DFT results

HSE06 predicts that LaNaCs2F6 [I4/m, No. 87] (on the lattice of Rb2NaLaF6) has a computed smallest direct gap of 9.363 eV.
vdW-DF-C09 predicts that In2AlGaSe4 [P1] (-0.8% biaxial strain in the (010) plane) has a computed smallest direct gap of 0.842 eV.
HSE06 predicts that ordered AgBr0.5I0.5 [P4/mmm, No. 123] has a computed smallest direct gap of 3.446 eV.
GW (G0W0@PBEsol) predicts that ordered Zr0.75Ti0.25O2 [P-43m, No. 215] (at 7.5 GPa) has a computed smallest direct gap of 5.482 eV.
MGGAC predicts that Cs4Ag2PAs [Amm2] (+1.6% biaxial strain in the (100) plane, other dimensions held) has a computed smallest direct gap of 1.489 eV.
HSE06 gives Ba2NaO6At [Fm-3m, No. 225] a computed smallest direct gap of 2.892 eV.
r2SCANh predicts that PbCaSr [Pnma, No. 62] (+2.4% shear strain between [010] and [001]) has a computed smallest direct gap of 0.936 eV.
When unstrained InN (P63mc) is measured, the band gap is 0.68 eV (300 K, direct). B3PW91 predicts that InN [P4_2/mnm, No. 136] (-1.5% biaxial strain in the (001) plane) has a computed smallest direct gap of 1.139 eV.
HSE06 gives PbZrSn2O6 [P4mm, No. 99] (at 7.5 GPa) a computed smallest direct gap of 3.293 eV.
HSE06 predicts that BaSrZr2As4O16 [C2/m] (+1.2% shear strain between [010] and [001]) has a computed smallest direct gap of 5.519 eV.
rVV10 gives C10H18Br2N4O2Sn [P-1, No. 2] (remark: doubtful: the cell isn't fully relaxed) a computed smallest direct gap of 3.237 eV.
r2SCAN predicts that SnGeS4 [P-42c] has a computed smallest direct gap of 1.692 eV.
revPBE0 predicts that PS3F [Pc, No. 7] has a computed smallest direct gap of 4.222 eV.
LDA predicts that NbTlOBr4 [C2, No. 5] (-0.8% biaxial strain in the (010) plane) has a computed smallest direct gap of 1.291 eV.
B1WC predicts that ordered GeSe0.5Te0.5 [Pmn2_1, No. 31] (+2.4% biaxial strain in the (010) plane, other dimensions held) has a computed smallest direct gap of 1.265 eV.
HSEsol gives Pb5S2SeTe2 [I4mm, No. 107] (+2.4% biaxial strain in the (110) plane, other dimensions held) a computed smallest direct gap of 0.986 eV.
LDA predicts that ZrAs2O6F2 [P-3m1, No. 164] (+2.4% uniaxial strain along [0001]) has a computed smallest direct gap of 3.877 eV.
LDA gives C2N2O6S2 [C2/c] (at 3 GPa) a computed smallest direct gap of 3.633 eV.
r2SCAN predicts that Ti2BaO5 [Pnma, No. 62] (+1.6% uniaxial strain along [010], other dimensions held) has a computed smallest direct gap of 3.430 eV.
LDA predicts that YSbSe3 [Cc, No. 9] (on the lattice of BiSbSe3) has a computed smallest direct gap of 0.717 eV.
RS-DDH predicts that C12H12N2Te2 [P-1, No. 2] (at 1 GPa) has a computed smallest direct gap of 2.889 eV.
DD-RSH-CAM gives BrI [Cmcm, No. 63] (started as Cmc21) a computed smallest direct gap of 2.213 eV.
SCAN gives BiKCl6 [R-3m, No. 166] a computed smallest direct gap of 0.968 eV.
r2SCAN+rVV10 gives KAuCdTe2 [P2/c] a computed smallest direct gap of 2.341 eV.